Calculated properties

Within PBEsol ΔSCF on r2SCAN+rVV10 geometries, a surface Cu atom (bonded to H and 9 Cu, and to Al of the adsorbate; 0.1 Å above the adsorbate-free surface's top heavy atom; one of 2 alike) beside reacted AlH3(NMe3) (split into C3H11AlN (on Cu) and H (on Cu)) on bare Cu(111) (coverage 1.14 per nm²) (remark: its lab check passed, but had no case like this; other products may be lower) is found to have a core-level Cu 2p3/2 binding energy (from the Fermi level, calibrated to one measured line) of 933.14 eV and a core-level Cu 2p3/2 binding-energy shift (relative to the substrate's own line) of 0.33 eV.